Simulation summary

| Formula | System | Theory | Remark | ΔE_elec (doublet − quartet) [eV] |
|---|---|---|---|---|
| gaseous W(CO)(NH3)⁻ | quartet, anion of: ammine(carbonyl)tungsten | r2SCAN-D4//ωB97X-D3(BJ) | the doublet is spin-contaminated, so the true gap may differ much | 0.21 |
| gaseous RhO(OH)⁻ | quartet, anion of: hydroxooxorhodium | r2SCAN-D4//ωB97X-D3(BJ) | the doublet is spin-contaminated, so the true gap may differ much | 0.14 |
| gaseous RuF2(CO)2⁺ | quartet, cation of: dicarbonyldifluororuthenium | B2GP-PLYP-D3(BJ)//ωB97X-D3(BJ) | - | 0.48 |
| gaseous WOS⁻ | quartet, anion of: oxosulfidotungsten | r2SCAN-D4//ωB97X-D3(BJ) | the doublet is spin-contaminated, so the true gap may differ much | 0.07 |